Simulation summary

Crystal & Space group & System & Theory & Remark & Result & expt. \\
\hline
amorphous oxide of Ga and Zn in the atomic ratio 2:1 & - & Zn atom (bonded to 4 O; 2.73 Å from the defect) at interstitial H (charge -1; as a hydroxyl; nearest metals Zn at 2.6 Å, Zn at 2.6 Å, Zn at 2.6 Å, Zn at 2.7 Å and Zn at 2.7 Å) & DFT-r2SCAN & not checked against measurements; a learned potential made the glass; metals trap two of the electrons, and in HSE06 such forms are almost never as stable as charge +1; includes a lasting rearrangement of the glass; without the cell's charged background, about 0.2 eV higher per unit of positive charge; with the core hole its sign may differ & initial-state Zn 1s core-level binding energy shift relative to the Zn average in the defect-free film -0.20 eV; initial-state Zn 1s core-level binding energy shift relative to the same atom in the defect-free structure 0.22 eV & - \\
GaAs & - & Si-vacancy pair (Si$_\text{Ga}$–v$_\text{As}$), net spin 0 μB at charge +2 and 1 μB at charge +1, in a metastable form at charge +2 & HISS + one-dimensional multiphonon theory with HSE06 coupling & one charge is never the lowest (negative U); the pair isn't bound at some charges; one vibration describes it poorly; such values missed their lab check badly, and real capture can be far faster & direct NMP hole capture cross section, 300 K, charge state +1 2.1e-15 cm² & - \\
gas-phase reaction ReO3(OiPr) → ReO3H + Me2CO & - & - & PBE0-D3(BJ) & - & absolute value of the TS imaginary frequency 435 1/cm; C···H separation in the TS structure for the bond undergoing scission 1.638 Å; Re···O separation in the TS structure for the bond undergoing scission 2.135 Å; d$_{TS}$(Re-H), forming bond 1.770 Å & - \\
diffusion of the Al vacancy along the coincidence interface of RuAl(110) with Ti(0001) & - & matched at 10:18 surface cells, rotated by 5.3°, Ti strained by -2.2% and -4.2% & DFT-r2SCAN & this method missed its lab check; an idealized interface; metastable, as the host can rebuild around the defect & barrier height for diffusive migration along [001] 2.73 eV; barrier height for diffusive migration along [1$\bar{1}$0] 2.73 eV & - \\
a-SiO$_2$ with 4.1 OH/nm² & - & reaction O-SiMe(OMe)2* + H2O → O-SiMe(OH)(OMe)* + MeOH (co-reactant's ligand exchange; following O-H* + SiMe(OMe)3 → O-SiMe(OMe)2* + MeOH; the grafted Si is bonded to one O of the surface), 1.45 nm² cell & r2SCAN+rVV10 & one patch of a glass that a learned potential made & R(Si-O) in the transition-state geometry, new bond 1.85 Å; TS bond distance H-O, shorter of the two bonds formed in the reaction 1.03 Å; TS bond distance H-O, longer of the two bonds formed in the reaction 1.16 Å; TS bond length of the shorter of the two O–H bonds that are cleaved 1.24 Å; R(O-H) in the transition-state geometry, longer of the two bonds broken 1.47 Å; R(Si-O) in the transition-state geometry, bond broken 1.82 Å & - \\
amorphous indium gallium zinc oxide with an atomic ratio of In:Ga:Zn = 3:2:1 & - & O atom (bonded to 1 In and 2 Ga; 2.62 Å from the defect) at an O vacancy holding one H (charge +1; as H on metal; the missing O was bonded to 2 In and 2 Ga; nearest metals In at 2.0 Å, Ga at 2.3 Å, In at 2.3 Å, Ga at 2.4 Å and In at 2.9 Å) & DFT-r2SCAN & such values missed their lab check; a learned potential made the glass & ¹⁷O quadrupole coupling C_Q (eQV_zz/h) 3.85 MHz; EFG asymmetry parameter η 0.47 & - \\
a Si dangling bond (backed by three O) with added H near the interface of SiO2 on Si0.75Ge0.25(110) strained to Si & - & 4.3 Å into the amorphous SiO2 from interface 2 & DFT-HSE06 & one site in one model; a lower structure may be missing; this method missed its lab check & passivation energy ΔE$_{pass}$ w.r.t. molecular H$_2$ at E$_F$ − E$_{VBM}$ = E$_g$/2 in Si$_{0.75}$Ge$_{0.25}$ (< 0 if exothermic) -1.86 eV & - \\
one Sb atom on free-standing monolayer 1T-PtSe2 with one Pt vacancy & - & - & RPBE on r2SCAN+rVV10 geometries & the same calculation in r2SCAN+rVV10 missed its lab check; a much deeper state that heals the lattice may be missing; a lower state that displaces an atom of the sheet isn't counted & binding energy at the global-minimum site with respect to the free atom, positive if bound 2.62 eV; most favorable site energy, adatom on the perfect sheet as reference -2.20 eV & - \\
glassy Ga$_2$O$_3$ & - & O atom (bonded to 3 Ga; 2.55 Å from the defect) at an O vacancy (charge +2; the missing O was bonded to 4 Ga; nearest metals Ga at 1.9 Å, Ga at 2.1 Å, Ga at 2.4 Å, Ga at 2.6 Å and Ga at 3.1 Å) & DFT-r2SCAN & such values missed their lab check; a learned potential made the glass & ¹⁷O quadrupole coupling C_Q (eQV_zz/h) 6.53 MHz; EFG asymmetry parameter η 0.37 & - \\
Ba-doped SrTiO$_3$ perovskite (4 Ba replacing Sr per 8 f.u.) & - & one quasi-random cell, (111) film at +2% biaxial strain, space group Cc, pseudocubic axes a ≤ b ≤ c & DFT-PBEsol & the same calculation in PBEsol on the r2SCAN+rVV10 structure missed its lab check; for one orientation of the dopants & clamped-ion permittivity ε$_∞$,a 5.76; b-axis optical permittivity 5.79; ε$_∞$ (E ∥ c) 5.79 & - \\
wurtzite ZnO & P63mc & N on O's site, net spin 2 μB at charge +1 and 1 μB at charge 0 & DD-r2SCAN & one charge is never the lowest (negative U); such values missed their lab check & vertical photoluminescence energy for electron capture at charge +1 1.50 eV; vertical photoionization energy for electron emission from charge state 0 3.20 eV; E$_{em}$ for hole capture at q = 0 (vertical, if radiative) 0.15 eV; vertical absorption energy for exciting a valence band electron to the defect at charge +1 1.85 eV & - \\
gas-phase ion-pair formation e⁻ + Sn(tBu) → Sn⁻ + tBu⁺ + e⁻ & - & - & CCSD(T)//ωB97X-D3(BJ) & not checked against measurements & thermochemical threshold at 0 K 7.40 eV & - \\
amorphous indium gallium zinc oxide with an atomic ratio of In:Ga:Zn = 2:1:2 & - & O atom (bonded to 3 In and 1 Zn; 3.06 Å from the defect) at an O vacancy holding one H (charge -1; as H on metal; the missing O was bonded to 3 In; nearest metals In at 2.1 Å, In at 2.1 Å, In at 2.2 Å, Ga at 3.3 Å and In at 3.3 Å) & LAK on r2SCAN geometries & such values missed their lab check; a learned potential made the glass; metals trap two of the electrons, and in HSE06 such forms are almost never as stable as charge +1 & ¹⁷O quadrupole coupling C_Q (eQV_zz/h) 1.61 MHz & - \\
LaRh$_3$Si$_2$ & Imma & r2SCAN structure, axes c < a < b & r2SCAN + Boltzmann transport with a constant mean free path & this method missed its lab check; so anisotropic that a polycrystal's value can lie far from the mean & ordinary R$_H$ at 295 K (H ∥ a, low-field limit, negative if electron-like) 7.70 ×10⁻¹⁰ m³/C; initial slope dρ_H/dB of the ordinary Hall resistivity for B ∥ b at 295 K (negative if electron-like) 28.1 ×10⁻¹⁰ m³/C; R$_H$ (ordinary, B → 0, B ∥ c, T = 295 K, negative if electron-like) 27.0 ×10⁻¹⁰ m³/C; direction-averaged ordinary low-field Hall coefficient R$_H$ at 295 K (negative for electrons) 20.9 ×10⁻¹⁰ m³/C & - \\
the gas-phase dissociative ionization e⁻ + SiEtF3 → SiF3 + C2H5⁺ + 2 e⁻ & - & - & r2SCAN-D4//ωB97X-D3(BJ) & not checked against measurements & thermochemical threshold at 0 K 12.11 eV & - \\
amorphous indium gallium zinc oxide with an atomic ratio of In:Ga:Zn = 1:1:4 & - & In atom (neighbours O at 2.08, 2.13, 2.14, 2.16 and 2.62 Å; nearest metal Zn at 3.02 Å; 2.49 Å from the defect) at interstitial H (charge +1; as a hydroxyl; nearest metals Zn at 2.3 Å, Zn at 2.4 Å, Zn at 2.4 Å, In at 2.5 Å and Zn at 2.6 Å) & DFT-r2SCAN & not checked against measurements; a learned potential made the glass; includes a lasting rearrangement of the glass; without the cell's charged background, about 0.2 eV higher per unit of positive charge; with the core hole its sign may differ & initial-state In 1s core-level binding energy shift relative to the In average in the defect-free film 0.73 eV; initial-state In 1s core-level binding energy shift relative to the same atom in the defect-free structure 0.32 eV & - \\
aqueous cleavage of the Si-O bond of Si(CH2SiH3)(OH)2-OSiH3 (a cluster model of a low-k film or a silane's monolayer) by F⁻ & - & 3 further explicit waters, etchant at 1 mol/L, associative path & PBE0-D3(BJ)/SMD//B3LYP-D4 & this method missed its lab check & activation free energy at 25 °C (largest rise from the reactants or any earlier minimum) 68.7 kJ mol⁻¹; per-bond log10 TST rate (rate in s⁻¹) for 1 M etchant at T = 25 °C 0.8 & - \\
gas-phase electron–SnH$_2$Br$_2$ collision process yielding the SnH$_2$Br⁺ fragment ion, a neutral Br atom and 2 free electrons & - & - & ωB97M-V//ωB97X-D3(BJ) & not checked against measurements & thermochemical threshold at 0 K 10.95 eV & - \\
bare Mo(110) surface & - & reaction Mo(MeCp)(CO)2(NO) → O* + C8H7MoNO2* (Mo(MeCp)(CO)2(NO) = dicarbonyl(methylcyclopentadienyl)(nitrosyl)molybdenum) at a full inhibitor layer of bis(dimethylamino)dimethylsilane (bound by SiMe2(NMe2)2 → SiC6H17N2* + ½ H2; 2.0 per nm²), 1.54 nm² cell, gas at 10 Pa & transition-state theory on rev-vdW-DF2//r2SCAN+rVV10 & not checked against measurements; from a constrained structure, not a true saddle; the inhibitors move aside, over an unknown barrier; the top may be a constrained point on the way into the layer; with estimated vibrations & activation energy for reaction out of the adsorbed state from the Arrhenius equation at 250 °C 0.40 eV; log10 of the first-order rate constant for reaction of the adsorbed species, in s⁻¹, at 250 °C 8.2; log10 of the reactive sticking probability at 250 °C -5.0 & - \\
Ba-doped Pbcn HfO$_2$ (3.12 cat.% Ba) with compensating O vacancies on 1.56% of O sites & - & stress-free, one quasi-random Hf31BaO63 cell & HSE06 on r2SCAN+rVV10 geometries & not checked against measurements & computed energy gap (counting any defect levels) 5.62 eV & - \\
an isolated pair of neutral Ni and Hg atoms & - & lowest electronic state found, relative to the separate atoms & scalar-relativistic PBE0 & not checked against measurements & pair interaction energy at an interatomic distance of 0.35 Å 7892.3 eV; pair interaction energy at an interatomic distance of 0.4 Å 5374.5 eV; pair interaction energy at an interatomic distance of 0.45 Å 3789.9 eV; pair interaction energy at an interatomic distance of 0.5 Å 2732.1 eV; pair interaction energy at an interatomic distance of 0.6 Å 1446.8 eV; pair interaction energy at an interatomic distance of 0.7 Å 796.3 eV & - \\
bare AlN(10-10) & - & C atom (in C2H6Al; bonded to 3 H and Al) of reacted AlMe3 (split into C2H6Al (on Al and N) and CH3 (on Al)), coverage 1.08 per nm² & HSE06 ΔSCF on r2SCAN+rVV10 geometries & its lab check passed, but had no case like this; other products may be lower & C 1s core-level binding energy (CLBE, from the surface's pre-adsorption vacuum level, aligned to one measured peak) 288.68 eV & - \\
a-InGaZnO$_4$ at a low density of 5.24 g/cm³ & - & O atom (bonded to 1 In, 1 Ga and 1 Zn; 2.92 Å from the defect) at an O vacancy holding one H (charge -1; as H on metal; the missing O was bonded to 1 In, 1 Ga and 1 Zn; nearest metals Ga at 1.7 Å, Zn at 1.9 Å, Zn at 2.9 Å, In at 3.2 Å and In at 3.6 Å) & DFT-r2SCAN & such values missed their lab check; a learned potential made the glass; it may ionize in a larger cell; metals trap two of the electrons, and in HSE06 such forms are almost never as stable as charge +1 & ¹⁷O quadrupole coupling C_Q (eQV_zz/h) 4.58 MHz; EFG asymmetry parameter η 0.55 & - \\
gas-phase dissociative ionization e⁻ + HfMe(OMe) → Hf(OMe)⁺ + CH3 + 2 e⁻ & - & - & CCSD(T)//ωB97X-D3(BJ) & not checked against measurements; spin-contaminated & thermochemical threshold at 0 K 9.07 eV & - \\
CH$_4$* → CH$_3$* + H* on Ru(10$\bar{1}$1) & - & - & r2SCAN+rVV10//rev-vdW-DF2 & not checked against measurements & reaction energy with each species adsorbed separately -0.84 eV & - \\
D022 Al3Hf & I4/mmm & - & DFT-r2SCAN & - & cell parameter a 3.922 Å; c 8.856 Å & a = 3.893, c = 8.925 Å (D022) \\
gaseous IrF5 & - & name: iridium pentafluoride & B2GP-PLYP-D3(BJ)//ωB97X-D3(BJ) & - & E$_{elec}$(S = 2) − E$_{elec}$(S = 1) 0.27 eV & - \\
RuSi & Pm-3m & randomly placed Si atoms on Ru sites, 6.1 per 100 lattice sites, or 12% of the Ru sites & DFT-PBEsol & many defects may have changed form on relaxing; not fully relaxed & theoretical density 7.86 g cm⁻³; volume change relative to the perfect crystal with the same number of lattice sites (uncertainty at least 0.5 percentage points) 2.6 % & - \\
gaseous AgH & - & name: silver monohydride & ωB97M-V without VV10//ωB97X-D3(BJ) & - & μ 3.32 D & - \\
F⁻ + HfH$_2$F⁺ ion-pair channel of gas-phase HfH$_2$F$_2$ under electron impact & - & - & CCSD(T)//ωB97X-D3(BJ) & not checked against measurements & thermochemical threshold at 0 K 11.37 eV & - \\
4H-SiC & - & In incorporated on the Si sublattice (In$_\text{Si}$), on the 2b site with 4 C neighbours at a mean 1.89 Å & DD-RSH-CAM & this charge state isn't settled & d$_{NN}$(In–C) at q = +1 2.08 Å; magnitude of the In displacement from its lattice site for defect charge +1 0.03 Å; d$_{NN}$(In–C) at q = 0 2.11 Å; magnitude of the In displacement from its lattice site for defect charge 0 0.03 Å; d$_{NN}$(In–C) at q = -1 2.13 Å; magnitude of the In displacement from its lattice site for defect charge -1 0.01 Å & - \\
amorphous TiO2 with 4.1 OH per nm² & - & H2O adsorbed on a full inhibitor layer of acetic acid (bound by AcOH + OH* → C2H3O2* + H2O; 4.1 per nm²), 1.46 nm² cell & transition-state theory on optB88-vdW//r2SCAN+rVV10 & r2SCAN+rVV10 missed its lab check on layers' densities and losses; includes a rearrangement of the surface; one patch of a glass that a learned potential made & Arrhenius activation energy of molecular desorption at 250 °C 0.63 eV; log10 k$_{des}$ (k$_{des}$ in s⁻¹) for desorption of the intact molecule at 150 °C 9.9; log10 k$_{des}$ (k$_{des}$ in s⁻¹) for desorption of the intact molecule at 250 °C 11.3; log10 k$_{des}$ (k$_{des}$ in s⁻¹) for desorption of the intact molecule at 350 °C 12.3; log10 k$_{des}$ (k$_{des}$ in s⁻¹) for desorption of the intact molecule at 450 °C 12.9 & - \\